Computed values

Calculations on Tl4WF7 (C2/m) with r²SCAN+U yield a Vzz(W) of 15.8 ×10²¹ V/m² and a W quadrupolar asymmetry parameter ηQ of 0.75.